Simulation summary

[revPBE] trigonal Mn2AsBr in P3m1, #156: density of states at the Fermi level = 0.346 states/eV per atom, average Fermi velocity = 1.392 10⁵ m/s, largest local spin magnetic moment μ_spin = 3.665 μB